DFT results

[r2SCAN with HSE06's shift] a-Al–Si–O (31.2 at.% Al, 7.3 at.% Si and 61.5 at.% O) (remark: a learned potential made the glass): calculated Tauc gap = 5.83 eV, real part of the refractive index at 633 nm = 1.645
[r2SCAN with HSE06's shift] a-Al–Ti–Ge–O (19.8 at.% Al, 12.1 at.% Ti, 4.8 at.% Ge and 63.4 at.% O) (remark: a learned potential made the glass): calculated Tauc gap = 4.14 eV, real part of the refractive index at 633 nm = 1.920
[r2SCAN with HSE06's shift] a-AsSe (atomic ratio As:Se = 8:92) (remark: a learned potential made the glass; this method failed a lab check: Tauc gap, between like materials): calculated Tauc gap = 1.48 eV
[r2SCAN with HSE06's shift] a-Si–Al–O (23.9 at.% Si, 11.3 at.% Al and 64.8 at.% O) (remark: a learned potential made the glass): calculated Tauc gap = 6.57 eV, real part of the refractive index at 633 nm = 1.496